{"compound": "amorphous Ga-Zn mixed oxide with a molar Ga-to-Zn ratio of 5:1", "system": "Ga atom (bonded to 4 O; to 5 O without the defect; 2.32 Å from the defect) at an O vacancy (charge +2; the missing O was bonded to 3 Ga; nearest metals Ga at 2.3 Å, Ga at 2.3 Å, Ga at 2.9 Å, Ga at 3.0 Å and Zn at 3.3 Å)", "method": "r²SCAN", "remark": "not checked against measurements; a learned potential made the glass; includes a lasting rearrangement of the glass; without the cell's charged background, about 0.2 eV higher per unit of positive charge; with the core hole its sign may differ", "initial-state Ga 1s binding-energy shift (relative to its element's mean in the defect-free film) [eV]": 0.64, "initial-state Ga 1s binding-energy shift (relative to the same atom without the defect) [eV]": 0.35}
{"compound": "amorphous In-Ga mixed oxide with a molar In-to-Ga ratio of 1:5", "system": "Ga atom (bonded to 4 O; 3.20 Å from the defect) at an O vacancy (charge +2; the missing O was bonded to 3 Ga; nearest metals Ga at 2.1 Å, Ga at 2.5 Å, Ga at 2.8 Å, Ga at 3.1 Å and Ga at 3.2 Å)", "method": "r²SCAN", "remark": "not checked against measurements; a learned potential made the glass; without the cell's charged background, about 0.2 eV higher per unit of positive charge; with the core hole its sign may differ", "initial-state Ga 1s binding-energy shift (relative to its element's mean in the defect-free film) [eV]": 0.36, "initial-state Ga 1s binding-energy shift (relative to the same atom without the defect) [eV]": -0.01}
{"compound": "amorphous mixed oxide of indium, gallium and zinc in the atomic proportions 1:4:1", "system": "Ga atom (bonded to 5 O; 3.41 Å from the defect) at interstitial H (charge +1; as a hydroxyl; nearest metals Zn at 2.4 Å, Ga at 2.6 Å, In at 2.7 Å, Ga at 2.9 Å and Ga at 3.3 Å)", "method": "r²SCAN", "remark": "not checked against measurements; a learned potential made the glass; without the cell's charged background, about 0.2 eV higher per unit of positive charge; with the core hole its sign may differ", "initial-state Ga 1s binding-energy shift (relative to its element's mean in the defect-free film) [eV]": 0.19, "initial-state Ga 1s binding-energy shift (relative to the same atom without the defect) [eV]": 0.01}
{"compound": "amorphous mixed oxide of indium, gallium and zinc in the atomic proportions 2:3:1", "system": "Ga atom (bonded to 4 O; 3.86 Å from the defect) at an O vacancy (charge +2; the missing O was bonded to 1 In and 2 Ga; nearest metals Ga at 2.0 Å, In at 2.0 Å, Ga at 3.0 Å, Ga at 3.1 Å and Ga at 3.5 Å)", "method": "r²SCAN", "remark": "not checked against measurements; a learned potential made the glass; without the cell's charged background, about 0.2 eV higher per unit of positive charge; with the core hole its sign may differ", "initial-state Ga 1s binding-energy shift (relative to its element's mean in the defect-free film) [eV]": -0.39, "initial-state Ga 1s binding-energy shift (relative to the same atom without the defect) [eV]": 0.00}
{"compound": "Ga2O3 in the amorphous phase", "system": "Ga atom (bonded to 5 O; 3.42 Å from the defect) at an O vacancy holding one H (charge -1; as H on metal; the missing O was bonded to 3 Ga; nearest metals Ga at 1.4 Å, Ga at 1.5 Å, Ga at 2.6 Å, Ga at 2.8 Å and Ga at 3.4 Å)", "method": "r²SCAN", "remark": "not checked against measurements; a learned potential made the glass; the structure isn't a minimum in HSE06; metals trap two of the electrons; without the cell's charged background, about 0.2 eV higher per unit of positive charge; with the core hole its sign may differ", "initial-state Ga 1s binding-energy shift (relative to its element's mean in the defect-free film) [eV]": -0.26, "initial-state Ga 1s binding-energy shift (relative to the same atom without the defect) [eV]": -0.09}
{"compound": "amorphous In-Ga oxide (In:Ga = 1:1)", "system": "Ga atom (bonded to 4 O; 3.90 Å from the defect) at interstitial H (charge -1; as H on metal; nearest metals In at 1.8 Å, In at 2.1 Å, In at 3.1 Å, Ga at 3.3 Å and Ga at 3.3 Å)", "method": "r²SCAN", "remark": "not checked against measurements; a learned potential made the glass; usually not the lowest form at this charge; includes a lasting rearrangement of the glass; without the cell's charged background, about 0.2 eV higher per unit of positive charge; with the core hole its sign may differ", "initial-state Ga 1s binding-energy shift (relative to its element's mean in the defect-free film) [eV]": -0.19, "initial-state Ga 1s binding-energy shift (relative to the same atom without the defect) [eV]": -0.06}
{"compound": "amorphous mixed oxide of indium, gallium and zinc in the atomic proportions 1:3:2", "system": "Ga atom (bonded to 4 O; 3.41 Å from the defect) at an O vacancy with one H 2.5 Å away (charge -1; as H on metal; the missing O was bonded to 2 In, 1 Ga and 1 Zn; the metals nearest to the vacant site are In at 1.8 Å, In at 1.9 Å, Ga at 2.3 Å, Zn at 2.5 Å and Zn at 3.7 Å)", "method": "r²SCAN", "remark": "not checked against measurements; a learned potential made the glass; metals trap two of the electrons, and in HSE06 such forms are almost never as stable as charge +1; without the cell's charged background, about 0.2 eV higher per unit of positive charge; with the core hole its sign may differ", "initial-state Ga 1s binding-energy shift (relative to its element's mean in the defect-free film) [eV]": 0.09, "initial-state Ga 1s binding-energy shift (relative to the same atom without the defect) [eV]": -0.10}
{"compound": "amorphous Ga-Zn mixed oxide with a molar Ga-to-Zn ratio of 2:1", "system": "Ga atom (bonded to 5 O; to 4 O without the defect; 3.68 Å from the defect) at interstitial H (charge -1; as H on metal; nearest metals Ga at 1.6 Å, Ga at 2.0 Å, Ga at 2.5 Å, Ga at 3.1 Å and Zn at 3.4 Å)", "method": "r²SCAN", "remark": "not checked against measurements; a learned potential made the glass; usually not the lowest form at this charge; without the cell's charged background, about 0.2 eV higher per unit of positive charge; with the core hole its sign may differ", "initial-state Ga 1s binding-energy shift (relative to its element's mean in the defect-free film) [eV]": 0.05, "initial-state Ga 1s binding-energy shift (relative to the same atom without the defect) [eV]": -0.52}
{"compound": "amorphous mixed oxide of indium, gallium and zinc in the atomic proportions 3:2:1", "system": "Ga atom (bonded to 4 O; 3.88 Å from the defect) at interstitial H (charge -1; as H on metal; nearest metals In at 1.8 Å, In at 2.2 Å, Zn at 2.8 Å, In at 3.2 Å and Ga at 3.4 Å)", "method": "r²SCAN", "remark": "not checked against measurements; a learned potential made the glass; usually not the lowest form at this charge; without the cell's charged background, about 0.2 eV higher per unit of positive charge; with the core hole its sign may differ", "initial-state Ga 1s binding-energy shift (relative to its element's mean in the defect-free film) [eV]": -0.20, "initial-state Ga 1s binding-energy shift (relative to the same atom without the defect) [eV]": -0.11}
{"compound": "amorphous Ga-Zn mixed oxide with a molar Ga-to-Zn ratio of 1:1", "system": "Ga atom (bonded to 4 O; 2.95 Å from the defect) at interstitial H (charge -1; as a hydroxyl; nearest metals Zn at 2.5 Å, Ga at 2.5 Å, Zn at 2.5 Å, Ga at 2.6 Å and Ga at 3.0 Å)", "method": "r²SCAN", "remark": "not checked against measurements; a learned potential made the glass; metals trap two of the electrons; includes a lasting rearrangement of the glass; without the cell's charged background, about 0.2 eV higher per unit of positive charge; with the core hole its sign may differ", "initial-state Ga 1s binding-energy shift (relative to its element's mean in the defect-free film) [eV]": -0.18, "initial-state Ga 1s binding-energy shift (relative to the same atom without the defect) [eV]": 0.33}